First-principles data

We ran a calculation of effective masses (r²SCAN on HSE06+D3's structure, without spin-orbit coupling) on rhombohedral NaScSe2 in R-3m and found that its mean hole mass is 0.56 mₑ, its density-of-states mass of the electrons is 1.77 mₑ, its electron mass in the lightest direction is 0.55 mₑ, its electron mass in the heaviest direction is 0.96 mₑ, its electrons' distance to the next band at their edge is 1.73 eV and its density-of-states mass of the holes is 1.20 mₑ.

We ran r2SCAN on tetragonal K3BaMgSi in P4/nmm and found that its net magnetic moment is 0.0 μB/atom.

We ran r²SCAN+rVV10 on trigonal Mg2Zn2Nb2O9 in P-3c1 and found that its net magnetic moment is 0.0 μB/atom.

When cubic Zr3Ga in Pm-3m is calculated with linear response in PBEsol, the electron-phonon coupling λ is 0.43.

We ran PBE on hexagonal CaCuGeH in P-6m2 and found that its density is 4.92 g/cm³, its energy above competing phases is 133 meV/atom, its cohesive energy is 3.17 eV/atom and its states at Fermi level is 0.33 per eV per atom.

When La3MgN in Pm-3m is calculated with r2SCAN, the phonon-limited resistivity at 300 K along the best direction in r2SCAN is 43.79 μΩ cm, the ratio of the highest to the lowest resistivity by direction in r2SCAN is 1, the phonon-limited resistivity at 77 K by Ziman's formula in r2SCAN is 8.79 μΩ cm, the rise of the phonon-limited resistivity with temperature at 300 K in r2SCAN is 0.35 % per K, the Drude lifetime of the electrons at 300 K in r2SCAN is 6.6 fs and the plasma energy in r2SCAN is 4.10 eV.

When tetragonal Y2NiSb4 in P-4m2 is calculated with r2SCAN, the plasma energy in r2SCAN is 3.91 eV, the resistivity at 300 K of a square wire 8 nm wide in r2SCAN is 37.6 μΩ cm, the phonon-limited resistivity at 77 K by Ziman's formula in r2SCAN is 5.48 μΩ cm, the rise of the phonon-limited resistivity with temperature at 300 K in r2SCAN is 0.35 % per K, the Drude lifetime of the electrons at 300 K in r2SCAN is 10.8 fs and the ratio of the highest to the lowest resistivity by direction is 8.00.

When trigonal Ni2CuBe2Si in P-3m1 is calculated with phonons alone in PBEsol, at 300 K, the mean free path of electrons at 300 K is 10.5 nm.

When cubic La7Lu in Fm-3m is calculated with PBEsol, quasi-harmonic to first order, the mean linear thermal expansion at 300 K by PBEsol is 7.6 10⁻⁶/K, the mean linear thermal expansion from 300 to 1000 K by PBEsol is 8.3 10⁻⁶/K, the mean Grüneisen parameter at 300 K by PBEsol is 0.51 and the thermal pressure coefficient at 300 K by PBEsol is 0.66 MPa/K.

When Mg3N in P63/mmc is calculated with r2SCAN, the density is 2.10 g/cm³, the energy above competing phases is 106 meV/atom, the cohesive energy is 2.95 eV/atom and the states at Fermi level is 0.25 per eV per atom.

When orthorhombic K2Se3 in Cmc21 is calculated with HSE06, the calculated least direct gap is 1.64 eV.

When trigonal KLaMgCl6 in P3 is calculated with r²SCAN+rVV10, the density is 3.27 g/cm³ and the cohesive energy is 4.12 eV/atom.

When cubic ScNb3C4 in Pm-3m is calculated with r2SCAN, the formation energy is -0.7 eV/atom.

We ran r²SCAN, of the electrons alone, at long wavelengths on monoclinic CdGa2Te2Cl4 in P2/m and found that its refractive index is 2.192 and its birefringence is 0.405.

When cubic LuCuZnAl in F-43m is calculated with r2SCAN, the density is 8.44 g/cm³, the energy above competing phases is 65 meV/atom, the cohesive energy is 3.70 eV/atom and the states at Fermi level is 0.25 per eV per atom.

We ran r2SCAN on trigonal K3Li(SO4)2 in P-3m1 (remark: without LO-TO splitting) and found that its highest zone-center phonon frequency is 1207 cm-1.